formula	system	method	remark	nuclear quadrupole coupling constant C_Q of ¹⁷O [MHz]
low-density amorphous InGaZnO4 (4.75 g/cm³)	O atom (bonded to 2 Ga and 1 Zn at 1.80 to 1.95 Å), defect-free, quenched sample 3	HSE06 on r²SCAN geometries	such values missed their lab check; a learned potential made the glass	5.96